At the PW6B95-D3(BJ)//ωB97X-D3(BJ) level, the gas-phase conversion of SiH$_4$ to SiH$_3$Cl via protonolysis by HCl with release of H$_2$ (remark: the same calculation in ωB97M-V missed its lab check on activation energies) shows an activation enthalpy at 298 K relative to the separated reactants on the singlet surface of 147.6 kJ/mol.

According to RPBE-D3//r²SCAN+rVV10, SiH2Cl2 adsorbed on bare GaN(10-10) (coverage 1.01 per nm², intact) (remark: not checked against measurements; at best metastable, as a reacted form is lower in r2SCAN+rVV10) has an adsorption energy E$_{ads}$ (negative = exothermic) of -0.56 eV.

At the LAK with a full core hole on r²SCAN geometries level, an O atom (neighbours In at 2.12 Å (which has 5 O), In at 2.13 Å (5 O), In at 2.19 Å (6 O), In at 2.26 Å (6 O)) in In$_2$O$_3$ in the amorphous state (quenched structure 4, no defects, broadening of 1 eV, energy axis shifted so the ZnO peak matches experiment) (remark: not checked against measurements; a learned potential made the glass) shows a maximum cross-section σ$_{max}$ of the 1st of 3 O K-edge absorption peaks of 1.06 Mb, an O K-edge XANES peak height (absolute cross section, 2nd of 3 peaks) of 0.83 Mb and an O K-edge absorption cross section at the 3rd of 3 peaks of 0.33 Mb.

At the CCSD(T)//PBE0-D3(BJ) level, the gas-phase reaction Hf(NMe2)3(OEt) → Hf(NMe2)2(OEt) + NMe2 (remark: not checked against measurements) shows a DH_298 (bond dissociation enthalpy) of 393.0 kJ/mol.